Calculated properties

* CsRb₃Hf₄Ge₃O₁₆ (No. 1): r2SCANh net spin moment 0.00 μB/atom
* Sc5SbTe5 (C2/m): r2SCAN+rVV10 net spin moment 0.00 μB/atom
* SiTe₂ (No. 122): r2SCAN+rVV10 net spin moment 0.00 μB/atom
* AlSiB₃N₃Te (No. 147): DFT (r2SCAN) net spin moment 0.00 μB/atom
* HgBe₄Te₅ (No. 4): HSEsol net spin moment 0.00 μB/atom
* Lu2AlO3(PO4) (Cm): hybrid DFT (HSE06) net spin moment 0.00 μB/atom
* CaNiAl4As2 (R-3m): DFT (r2SCAN) net spin moment 0.00 μB/atom
* Sc₂Hf₃GaSb₃ (No. 193): r2SCAN+rVV10 net spin moment 0.00 μB/atom
* Rb4La2BiSbF16 (P1): DFT (PBEsol) net spin moment 0.00 μB/atom
* Cd₂AuInTe₄ (No. 31): r2SCAN+rVV10 net spin moment 0.00 μB/atom
* (NO₂)SbF₆ (No. 65): rev-vdW-DF2 net spin moment 0.00 μB/atom
* Ca₃Al₂Si₃O₁₂ (No. 230): DFT (r2SCAN) net spin moment 0.00 μB/atom